DFT results

PBEsol predicts that SnGeBi4Se8 (space group R3m) has a volume of 31.0 Å³ per atom.

rev-vdW-DF2 gives WSbBi (space group I4/mmm) (+0.8% uniaxial strain along [001]) a volume of 25.7 Å³ per atom.